{"compound": "orthorhombic PtNiGeSi", "space_group": "Pmn21", "method": "PBEsol", "electronic density of states near the Fermi level (within about 0.2 eV) [states/eV per atom]": 0.293}
{"compound": "cubic CuSe2(001)", "space_group": "Pa-3", "system": "12.0 Å film", "method": "LDA", "electronic density of states near the Fermi level (within about 0.2 eV) [states/eV per atom]": 0.557}
{"compound": "tetragonal CrAu4(110)", "space_group": "I4/m", "system": "4.6 Å film", "method": "PW91", "electronic density of states near the Fermi level (within about 0.2 eV) [states/eV per atom]": 0.552, "DOS spin polarization near E_F [%]": 46.99, "largest local magnetic moment (spin contribution) [Bohr magnetons]": 3.648}
{"compound": "TiW", "space_group": "Cmmm", "system": "(100) surface, 9.4 Å film", "method": "PBEsol", "electronic density of states near the Fermi level (within about 0.2 eV) [states/eV per atom]": 1.392}
{"compound": "tetragonal Li2AgSn2(001)", "space_group": "I41/amd", "system": "9.9 Å film", "method": "PBE+D3(BJ)", "electronic density of states near the Fermi level (within about 0.2 eV) [states/eV per atom]": 0.526}
{"compound": "Zr2PdZn", "space_group": "P4/mmm", "system": "(110) surface, 7.1 Å film", "method": "PBEsol", "electronic density of states near the Fermi level (within about 0.2 eV) [states/eV per atom]": 1.271}
{"compound": "Nb2AlC MAX phase(11-20)", "system": "6.2 Å film", "method": "PBEsol", "electronic density of states near the Fermi level (within about 0.2 eV) [states/eV per atom]": 0.695}
{"compound": "hexagonal In3Sr(0001)", "space_group": "P63/mmc", "system": "10.0 Å film", "method": "WC", "remark": "doubtful", "electronic density of states near the Fermi level (within about 0.2 eV) [states/eV per atom]": 0.529}
{"compound": "1T-TiSe2", "method": "optB88-vdW", "electronic density of states near the Fermi level (within about 0.2 eV) [states/eV per atom]": 0.258, "⟨v_F⟩ [10⁵ m/s]": 3.244}
{"compound": "orthorhombic MnP(001)", "space_group": "Pnma", "system": "11.6 Å film", "method": "PBEsol", "remark": "doubtful", "electronic density of states near the Fermi level (within about 0.2 eV) [states/eV per atom]": 1.263}
{"compound": "monoclinic HfVSe4", "space_group": "C2/m", "system": "nanosheet, 1 layer", "method": "PBE", "electronic density of states near the Fermi level (within about 0.2 eV) [states/eV per atom]": 0.405, "DOS spin polarization near E_F [%]": 77.14, "largest local magnetic moment (spin contribution) [Bohr magnetons]": 1.606}
{"compound": "tetragonal RuNiAl3(110)", "space_group": "I4mm", "system": "4.3 Å film", "method": "PBE", "electronic density of states near the Fermi level (within about 0.2 eV) [states/eV per atom]": 0.552}
{"compound": "AlB2-type ZrB2(11-20)", "space_group": "P6/mmm", "system": "7.9 Å film", "method": "LDA", "electronic density of states near the Fermi level (within about 0.2 eV) [states/eV per atom]": 0.454}
{"compound": "Ca2CuO2Cl2", "space_group": "I4/mmm", "method": "PBEsol", "electronic density of states near the Fermi level (within about 0.2 eV) [states/eV per atom]": 0.121}
{"compound": "monoclinic ZrSnSe4", "space_group": "P2/m", "system": "nanosheet, 1 layer", "method": "PBE+D3(BJ)", "electronic density of states near the Fermi level (within about 0.2 eV) [states/eV per atom]": 0.202}
{"compound": "RuCuAl4", "space_group": "P4/mmm", "system": "(101) surface, 13.4 Å film", "method": "PBEsol", "remark": "doubtful", "electronic density of states near the Fermi level (within about 0.2 eV) [states/eV per atom]": 0.464}